diamond cubic Si, Au<sub>Si</sub> center, charge 0, spin 1/2, about C1 symmetry, nucleus: Si with 3 Si at 2.33 to 2.38 Å and 1 Au at 2.44 Å, 3.97 Å from the atom with the most spin
functional: DD-PBE0 on HSE06 geometries
remark: not the lowest state that a search found; the ground state is unsure; the isotropic part lacks core polarization
Si-29 contact hyperfine constant: -59.3 MHz
axial spin-dipolar term b of the ²⁹Si A-tensor (A∥ = a<sub>iso</sub> + 2b): -18.2 MHz